First-principles data

Within r²SCAN, a Si dopant on a Ga site in CuAu-ordered AlAs2Ga [P-4m2, No. 115] (ordered alloy) is found to have a Bader charge of the Si atom (defect charge +1) of 1.22 e.
A Si dopant on a S site in 2H-molybdenum disulfide [P6_3/mmc, No. 194] was studied in r2SCAN+rVV10, where its Bader charge of the Si atom (defect charge 0) equals 0.19 e, its Bader charge of the Si atom (defect charge -1) equals 0.15 e and its Bader charge of the Si atom (defect charge -2) equals 0.04 e.